DFT results

When Sn2CGe (#31) is calculated with CHGNet 0.3.0 (machine-learned potential), the mean atomic volume is 22 Å^3/atom.